Computed values

1. tetragonal MgTiIn2 (#123): r²SCAN B0 72 GPa